DFT results

1. InAl$_3$AsSb$_3$ in Pm, neutral arsenic antisite on the antimony site (next to 4 Al), 32 atoms per supercell, pure elements as reference: r2SCAN+D4 formation energy -0.39 eV
2. Rb$_2$CdCl$_2$Br$_2$ in I4/mmm, neutral rubidium vacancy, 35 atoms per supercell, pure elements as reference: PBEsol formation energy 4.85 eV
3. K$_3$YCl$_6$ in R$\bar{3}$, neutral neon interstitial defect, 30 atoms per supercell, pure elements as reference: BLYP (remark: doubtful: it includes the strain energy of another functional's geometry) formation energy 0.18 eV
4. HfPdSn in P6$_3$mc, neutral palladium vacancy, 36 atoms per supercell, pure elements as reference: r2SCAN formation energy 1.96 eV